Simulation summary

## N at the Σ19 (116)[1-10] symmetric tilt grain boundary in bcc Mo, one solute atom per 0.61 nm²
DFT (r2SCAN) results
remark: this method missed its lab check
energy change on moving the solute from an interstitial site in bulk Mo to the most stable segregation site: -2.09 eV